Simulation summary

crystal & case & functional & nearest-neighbour distance d_NN of Cr (neighbour: Te), charge +2 [Å] & nearest-neighbour distance d_NN of Cr (neighbour: Mo), charge 0 [Å] & nearest-neighbour distance d_NN of Cr (neighbour: Mo), charge -1 [Å] \\
\hline
alpha-MoTe2 & interstitial Cr atom & HSE06 & 2.73 & 2.40 & 2.40 \\